First-principles data

HSE run on α-gallium germanium telluride, nanosheet, 1-layer-thick film finished: computed E_gap = 1.59 eV